First-principles data

Formula  Space group  Functional  Remark  Result
TlZnF3  Pm-3m  PET-MAD-S 1.6 (machine-learned potential)  -  Hill-averaged shear modulus GH 32.15 GPa; Hill-averaged Young's modulus 85.23 GPa; c11 122.3 GPa; c12 60.90 GPa; c44 33.15 GPa; Poisson's ratio (Hill) 0.325
ZrTiIr₆  P4/mmm  PET-MAD-S 1.6 (machine-learned potential)  -  Hill-averaged shear modulus GH 164.8 GPa; Hill-averaged Young's modulus 404.8 GPa; c11 493.9 GPa; c12 80.55 GPa; c13 170.3 GPa; c33 399.6 GPa
CdHgZn₂Te₄  Cm  B3LYP  -  Hill-averaged shear modulus GH 18.49 GPa; Hill-averaged Young's modulus 47.66 GPa; largest normal-mode wavenumber at the simulation cell's Brillouin-zone center 160.6 1/cm; Poisson's ratio (Hill) 0.289; longitudinal sound speed in the polycrystalline material 3.257 km s⁻¹; isotropic aggregate VS 1.775 km s⁻¹
Pb4CdTe5  I4/mmm  GGA-PBEsol  -  Hill-averaged shear modulus GH 25.24 GPa; Hill-averaged Young's modulus 63.80 GPa; c11 77.00 GPa; c12 47.03 GPa; c13 9.16 GPa
W2MoSi6  C222  PET-OMAD-S (machine-learned potential)  -  Hill-averaged shear modulus GH 134.9 GPa; Hill-averaged Young's modulus 333.4 GPa; Poisson's ratio (Hill) 0.236; longitudinal sound speed in the polycrystalline material 6.668 km s⁻¹; isotropic aggregate VS 3.919 km s⁻¹; θD from elastic constants 546.1 K
K₂Mg₃SiP₄  C222  PET-OMat-S (machine-learned potential)  -  Hill-averaged shear modulus GH 12.87 GPa; Hill-averaged Young's modulus 33.18 GPa; Poisson's ratio (Hill) 0.289; longitudinal sound speed in the polycrystalline material 4.617 km s⁻¹; isotropic aggregate VS 2.515 km s⁻¹; θD from elastic constants 286.6 K
PtAuAgIn  P4₂/mmc  SevenNet-0 (machine-learned potential)  -  Hill-averaged shear modulus GH 17.51 GPa; Hill-averaged Young's modulus 50.39 GPa; c11 154.5 GPa; c12 130.8 GPa; c13 125.0 GPa; c33 158.3 GPa
Na2Li4AsSb  Pmm2  PET-MAD-S 1.6 (machine-learned potential)  -  Hill-averaged shear modulus GH 17.58 GPa; Hill-averaged Young's modulus 40.91 GPa; Poisson's ratio (Hill) 0.164; longitudinal sound speed in the polycrystalline material 4.030 km s⁻¹; isotropic aggregate VS 2.555 km s⁻¹; θD from elastic constants 304.0 K
ZnGa₂SnO₆  P3̄m1  PET-MAD-S 1.6+D3(BJ) (machine-learned potential)  -  Hill-averaged shear modulus GH 43.52 GPa; Hill-averaged Young's modulus 109.7 GPa; c11 278.1 GPa; c12 122.3 GPa; c13 35.66 GPa; c33 43.52 GPa
PdGa₂  Fm3̄m  PET-OMAD-S (machine-learned potential)  -  Hill-averaged shear modulus GH 19.55 GPa; Hill-averaged Young's modulus 55.23 GPa; c11 121.2 GPa; c12 97.58 GPa; c44 27.36 GPa; Poisson's ratio (Hill) 0.413
Ba₂RhTaO₆  Fm3̄m  PET-OMAD-S (machine-learned potential)  -  Hill-averaged shear modulus GH 97.67 GPa; Hill-averaged Young's modulus 247.3 GPa; c11 345.7 GPa; c12 91.42 GPa; c44 81.81 GPa; Poisson's ratio (Hill) 0.266
CdSc₃Ag₂  P4/mmm  PET-MAD-S 1.6 (machine-learned potential)  -  Hill-averaged shear modulus GH 36.25 GPa; Hill-averaged Young's modulus 93.67 GPa; c11 104.3 GPa; c12 62.48 GPa; c13 59.66 GPa; c33 103.7 GPa
Ba₂BiSbO₅  P2₁  MACE-MPA-0+D3(BJ) (machine-learned potential)  -  Hill-averaged shear modulus GH 25.46 GPa; Hill-averaged Young's modulus 66.22 GPa; largest normal-mode wavenumber at the simulation cell's Brillouin-zone center 623.6 1/cm; excess enthalpy over a mechanical mixture of P21/c Ba₂Bi₂O₅ and P21/c Ba₂Sb₂O₅ -7.818 meV per atom; Poisson's ratio (Hill) 0.301; longitudinal sound speed in the polycrystalline material 3.606 km s⁻¹
CdSnPAs  I2₁2₁2₁  PET-OMAD-S (machine-learned potential)  -  Hill-averaged shear modulus GH 26.68 GPa; Hill-averaged Young's modulus 69.38 GPa; Poisson's ratio (Hill) 0.300; longitudinal sound speed in the polycrystalline material 4.205 km s⁻¹; isotropic aggregate VS 2.246 km s⁻¹; θD from elastic constants 250.7 K
Cu₂GaBSe₄  I4̄  SevenNet-l3i5+D3(BJ) (machine-learned potential)  -  Hill-averaged shear modulus GH 24.34 GPa; Hill-averaged Young's modulus 65.43 GPa; c11 91.79 GPa; c12 60.29 GPa; c13 58.52 GPa; c33 90.94 GPa
Ba₂Sc₂P₂C  I4/mmm  SevenNet-l3i5 (machine-learned potential)  doubtful: it relaxed to a cell whose proportions differ from the given one's by over 8%  Hill-averaged shear modulus GH 32.13 GPa; Hill-averaged Young's modulus 77.87 GPa; c11 145.7 GPa; c12 47.48 GPa; c13 33.21 GPa; c33 29.36 GPa
Zr2Sn  P63/mmc  PET-OMat-S (machine-learned potential)  -  Hill-averaged shear modulus GH 49.68 GPa; Hill-averaged Young's modulus 128.0 GPa; c11 173.6 GPa; c12 84.71 GPa; c13 46.07 GPa; c33 207.4 GPa
Al₄BAs₅  R3m  PET-MAD-S 1.6 (machine-learned potential)  -  Hill-averaged shear modulus GH 45.73 GPa; Hill-averaged Young's modulus 114.0 GPa; c11 135.8 GPa; c12 43.49 GPa; c13 36.93 GPa; c33 171.0 GPa
RbCsAuBi  Ama2  GGA-PBEsol  -  Hill-averaged shear modulus GH 4.84 GPa; Hill-averaged Young's modulus 12.95 GPa; Poisson's ratio (Hill) 0.339; longitudinal sound speed in the polycrystalline material 1.759 km s⁻¹; isotropic aggregate VS 0.868 km s⁻¹
SnZn₃TeSe₃  Pm  PET-MAD-S 1.6 (machine-learned potential)  -  Hill-averaged shear modulus GH 15.81 GPa; Hill-averaged Young's modulus 42.03 GPa; Poisson's ratio (Hill) 0.330; longitudinal sound speed in the polycrystalline material 3.412 km s⁻¹; isotropic aggregate VS 1.720 km s⁻¹; θD from elastic constants 192.9 K
Y₂Ir₂In  Immm  PET-OMAD-S (machine-learned potential)  -  Hill-averaged shear modulus GH 41.83 GPa; Hill-averaged Young's modulus 112.2 GPa; Poisson's ratio (Hill) 0.341; longitudinal sound speed in the polycrystalline material 4.022 km s⁻¹; isotropic aggregate VS 1.976 km s⁻¹; θD from elastic constants 239.5 K
In₃GaAsSb₃  R3m  PET-MAD-S 1.6 (machine-learned potential)  -  Hill-averaged shear modulus GH 23.01 GPa; Hill-averaged Young's modulus 59.25 GPa; c11 81.14 GPa; c12 30.42 GPa; c13 26.82 GPa; c33 88.02 GPa
Zr₂Ru₃Sn  P3̄m1  GGA-PBEsol  -  Hill-averaged shear modulus GH 101.3 GPa; Hill-averaged Young's modulus 261.5 GPa; c11 343.2 GPa; c12 140.3 GPa; c13 142.8 GPa; c33 329.8 GPa
GaIn₄As₃Bi₂  R3m  PET-MAD-S 1.6 (machine-learned potential)  -  Hill-averaged shear modulus GH 23.25 GPa; Hill-averaged Young's modulus 59.96 GPa; c11 81.41 GPa; c12 31.99 GPa; c13 27.15 GPa; c33 91.79 GPa